CaSb$_3$O(PO$_4$)$_3$ in No. 11
functional: HSE06 hybrid DFT
calculated smallest direct band-gap energy E$_g$,dir: 3.23 eV
calculated band-gap energy (incl. SOC): 3.18 eV
calculated min. direct gap (incl. SOC): 3.18 eV

SrPb$_2$Br$_6$ in No. 166
functional: r2SCAN shifted to the HSE06 gap + SOC
n$_o$(589 nm): 2.24
refractive index n in the crystallographic c direction at λ = 589 nm: 2.11

YRh$_3$Al$_2$ in No. 191
functional: r2SCAN meta-GGA
K$_0$: 157 GPa

PdP2O6 in C2/c
functional: r2SCAN meta-GGA
electron m* at 16° relative to [101]: 3.0 m₀
effective mass of electrons along the crystallographic b axis: 3.2 m₀
electron m* at 19° relative to [10$\bar{1}$]: 26 m₀

LaIrSi in No. 194
functional: r2SCAN meta-GGA
plasma frequency: 4.28 eV
v$_F$,rms: 4.44 ×10⁵ m/s
product of resistivity and mean free path: 14.0 ×10⁻¹⁶ Ω m²
plasma frequency along the direction where it is lowest: 3.43 eV
ω$_p$,max: 4.65 eV
ρ × λ (best axis): 12.9 ×10⁻¹⁶ Ω m²

Tb$_3$O$_2$(SeO$_3$)$_2$Cl in No. 62
functional: r2SCAN meta-GGA
nearest-neighbour bond length d(Se–O): 1.69 Å
nearest-neighbour bond length d(Tb–O): 2.20 Å
nearest-neighbour bond length d(Tb–Cl): 2.81 Å

Ca(O2)Br in C2/m
functional: r2SCAN + SOC
SOC-induced valence-band spin splitting: 0.00 meV
linear-in-k valence-band spin-splitting parameter: 0.00 eV Å
spin-splitting energy ΔE (CB): 0.00 meV
spin-splitting coefficient α$_{CB}$: 0.00 eV Å

K$_2$CdSb$_2$ in No. 12
functional: r2SCAN+rVV10
K 3p orbital occupancy per atom: 6.0
DOS-weighted average of E − E$_F$ over occupied K 3p states: -15.05 eV
Cd 4d orbital occupancy per atom: 10
DOS-weighted average of E − E$_F$ over occupied Cd 4d states: -9.43 eV
Sb 5s orbital occupancy per atom: 1.8
DOS-weighted average of E − E$_F$ over occupied Sb 5s states: -9.27 eV

Hf3Rh2Pd in P4/mmm
functional: r2SCAN meta-GGA
unscreened Drude plasma energy: 5.74 eV
lowest principal unscreened plasma frequency: 4.22 eV
first (lowest) plasmon energy: 12.21 eV
Q$_{LSP}$ (−ε′/ε″) at 633 nm: 0.64
opaque-surface solar absorptance α$_{sol}$: 36 %
daylight transmittance of a 10 nm film: 50 %

MgFePt2 in P4/mmm
functional: r2SCAN meta-GGA
largest sphere-integrated spin magnetic moment: 3.40 μB

Hf$_3$RhCu$_2$ in No. 65
functional: r2SCAN meta-GGA
heat of formation: -0.38 eV/atom

La$_2$PtCu$_3$Sn$_4$ in No. 115, 119Sn Mössbauer resonance
functional: r2SCAN meta-GGA
site-averaged isomer shift δ$_{IS}$ (CaSnO$_3$ or SnO$_2$ reference): 1.81 mm/s

W$_2$NiIr in No. 25
functional: r2SCAN meta-GGA
Fermi-level density of states g(E$_F$) in the presence of SOC: 0.62 per eV per atom
cohesive energy E$_c$ including the spin-orbit interaction: 6.63 eV/atom

Nb$_4$Pt$_5$Sn$_5$ in No. 82
functional: r2SCAN meta-GGA
shear modulus of elasticity: 58.0 GPa
Young's modulus: 154 GPa
transverse contraction ratio: 0.33
density: 10.7 g/cm3
bulk modulus under hydrostatic loading: 150 GPa
universal anisotropic index: 0.26

SrBr$_2$·2H$_2$O in No. 15
functional: r2SCAN meta-GGA
nearest-neighbour bond length d(O–H): 0.98 Å
nearest-neighbour bond length d(H–Br): 2.31 Å
nearest-neighbour bond length d(Sr–O): 2.63 Å

Sr$_8$ZnBi$_5$ in No. 82
functional: r2SCAN+rVV10
DOS at E$_F$: 0.14 per eV per atom